Computed values

Crystal & Case & Functional & Remark & Overall barrier to travel 10 Å from the most stable position [eV] \\
\hline
additional aluminum atom in an amorphous SiBCN matrix containing 8% hydrogen & charge: +1, configurational average over supercells & PBEsol on r²SCAN geometries & not checked against measurements; the glass is a bond-switching model; the guest binds to a flaw of the glass in some cells; a lower path may be missing & 4.56 \\